Calculated properties

SevenNet-l3i5 (machine-learned potential) predicts that ZrTi2V2N5 (space group Immm) (ε_biax = +1% in the (001) plane) has an atomic volume of 10 Å³/atom.
PW91 gives PbSiGe2 (space group R3m) (uniaxially strained by -2% along [1-100]) an atomic volume of 28 Å³/atom.